Calculated properties

## Cs₂TlCl₅ [P4/mmm, #123]
HSE06 hybrid DFT results
calculated least direct gap: 2.81 eV

## elpasolite Cs₂KLuF₆
HSE06 hybrid DFT results
calculated least direct gap: 8.37 eV
density: 4.65 g/cm³
energy above competing phases: -20 meV/atom